[DFT (r2SCAN)] tetragonal ThPt₂ in I4/mmm, (1 1 2) surface: surface energy γ = 1.4 J/m2
[r²SCAN+rVV10] orthorhombic Pd₂Pb₂Ge in Pnnm, (1 0 0) surface: surface energy γ = 0.4 J/m2
[r²SCAN+rVV10] tetragonal ThRu₂P₂ in I4/mmm, (1 0 5) surface: surface energy γ = 1.6 J/m2
[r²SCAN+rVV10] monoclinic TlPb₂F₇ in C2/m, (2 0 1̄) surface: surface energy γ = 0.3 J/m2